We ran r2SCAN on Ru2ZrSi (space group Fm-3m) and found that its volume is 14.7 A^3/atom.
We ran r2SCAN on NaBeH₃ (space group Pnma, #62) and found that its calculated density is 1.14 g/cm^3, its formation energy with respect to competing phases is -12 meV/atom and its cohesive energy Ec is 2.63 eV per atom.
When TlCu3Se2 (space group P-3m1) is calculated with r2SCAN, the formation energy with respect to competing phases is 64 meV/atom.
When the (10-11) surface of hcp Hf (space group P63/mmc) is calculated with PBE, the vacuum work function is 3.96 eV. When Hf (hcp, P63/mmc) is measured, the work function is 3.9 eV (photoemission).
We ran r2SCAN on CsPdF₃ (space group Pm3̄m, #221) and found that its magnetic moment is 0.00 Bohr magnetons per atom.
We ran PBEsol+U+V on FeVF₆ (space group P2₁/c, #14) (element: V) and found that its mean Hubbard parameter U from linear-response calculations is 6.46 eV, its mean extended Hubbard parameter V for metal–ligand pairs (linear response) is 1.77 eV and its fraction of d character at the top of the valence band in PBEsol+U+V is 61 %.
When CaMgAu₂ (space group P2₁/m, #11) is calculated with r2SCAN, the calculated band gap is 0.00 eV.
When β-NiH is calculated with r2SCAN, the calculated density is 7.96 g/cm^3, the cohesive energy Ec is 3.50 eV per atom and the Fermi-level density of states is 0.37 per eV per atom.
When FrFeF₄ (space group P6̄2m, #189) is calculated with r2SCAN+U, the volume is 18.3 A^3/atom.
When CsNaSiF6 (space group F-43m) is calculated with r2SCAN+rVV10, the volume is 15.9 A^3/atom.
We ran PBE on MoMn2B2C (space group Cmmm) and found that its magnetic moment is 0.00 Bohr magnetons per atom.
When Ag₂TiIn (space group I4/mmm, #139) is calculated with r2SCAN, the calculated density is 8.65 g/cm^3, the cohesive energy Ec is 3.23 eV per atom and the Fermi-level density of states is 0.40 per eV per atom.